{"formula": "A15 V3Pd", "sg": "No. 223", "xc": "rev-vdW-DF2", "ΔHf [eV/atom]": -0.14}
{"formula": "SrMg2AsSb", "sg": "No. 156", "xc": "PBEsol on HSE06 bands+SOC", "μn (directional avg., T = 300 K) [cm²/(V s)]": 85.15, "mobility of electrons within the basal plane at T = 300 K [cm²/(V s)]": 113.6, "μe,∥c (300 K) [cm²/(V s)]": 28.25, "μp at 300 K (isotropic average) [cm²/(V s)]": 137.7, "μh (⊥ c, 300 K) [cm²/(V s)]": 175.5, "hole mobility parallel to c at T = 300 K [cm²/(V s)]": 61.92}
{"formula": "Ru-Pt compound Ru2Pt3", "sg": "No. 166", "xc": "r²SCAN+SOC", "calculated band-gap energy [eV]": 0.00}
{"formula": "MgLa2Y", "sg": "P4mm", "xc": "SOGGA", "DOS within ~0.2 eV of EF [states/eV per atom]": 1.224, "average Fermi velocity [10⁵ m/s]": 2.895, "polycrystalline shear modulus in the Voigt-Reuss-Hill approximation [GPa]": 21.92, "modulus of elasticity (Hill average) [GPa]": 53.98, "elastic modulus C11 [GPa]": 62.03, "elastic modulus C12 [GPa]": 9.50}